Simulation summary

r²SCAN+rVV10 predicts that the clean ZrN(100) surface after uptake of 4.8 I atoms/nm² (0.84 nm² cell) (remark: from a provisional projection) has a bond-averaged I-Zr ICOHP for added I atoms with Zr coordination number 1 of -4.07 eV and an average I–Zr ICOBI of added I atoms coordinated to 1 Zr of 0.90.